DFT results

| crystal | space group | theory | result |
|---|---|---|---|
| Cs2Rb2Sb2O5 | Cm | r²SCAN+rVV10 shifted to the HSE06 gap | refractive index at 589 nm in a direction 20° from the a axis 1.81; refractive index n along [010] at λ = 589 nm 1.88; refractive index at 589 nm at 29° to the c axis 1.89 |
| MgInGa2 | P4/mmm | r2SCAN | V_zz(Mg) -0.03 ×10²¹ V/m²; V_zz(In) 2.97 ×10²¹ V/m²; In quadrupolar asymmetry parameter η_Q 0.00; absolute value of the nuclear quadrupole coupling constant of indium 55.5 MHz; highest ν_NQR(In) 9.25 MHz; V_zz(Ga) 2.47 ×10²¹ V/m² |
| Mn3Cr5O16 | Cm | r²SCAN+U | ρλ product along the least favorable axis 245 ×10⁻¹⁶ Ω m²; spin polarization of the current 100 % |
| Mn2CoPtN | P4/mmm | r2SCAN | ρλ product along the least favorable axis 28.8 ×10⁻¹⁶ Ω m² |